a mean-field microkinetic model on rev-vdW-DF2 (worse than guessing on published processes) predicts that thermal ALD of CoSi2 on Si-terminated CoSi2(111) from Co(CH2CHCH2)(CO)3, then SiH4, then H2 (doses: 10 Pa for 2 s then 100 Pa for 10 s then 100 Pa for 10 s, with 5 s purges) (remark: this model missed its lab check; growth from the precursor alone may be false; the model has no sink for the precursor's carbon, so any that stays limits growth; self-limited growth, with solid SiC favoured) has a net GPC (Co, 100 °C) of 1.1 atoms/nm² and a net GPC (Si, 100 °C) of 2.3 atoms/nm².
a mean-field microkinetic model on r2SCAN+rVV10//rev-vdW-DF2 (worse than guessing on published processes) predicts that thermal ALD, film: CoSi, starting surface: CoSi(100), mixed Co/Si termination, pulse sequence: Co2(CO)8, SiH4, H2 (doses: 10 Pa for 2 s then 100 Pa for 10 s then 100 Pa for 10 s, with 5 s purges) (remark: this model missed its lab check; growth from the precursor alone may be false; the model has no sink for the precursor's carbon, so any that stays limits growth; the slab's lower magnetic state isn't used; no growth of CoSi, with solid SiC favoured; that may be false, as this functional puts deposition too far uphill) has a net GPC (Co, 100 °C) of 0.00 atoms/nm² and a net GPC (Si, 100 °C) of 0.00 atoms/nm².